DFT results

Formula, Space group, System, Theory, Lower vibrational energy ħω of S perpendicular to the migration path (host atoms fixed) [meV], Higher vibrational energy ħω of S perpendicular to the migration path (host atoms fixed) [meV]
ZrN, #225, "S hopping between interstitial positions, at rest S takes a site of N and pushes that atom out, at the highest saddle for diffusion in three dimensions, S next to 4 N and 4 Zr, host N displaced off the lattice sites", r²SCAN, 63, 63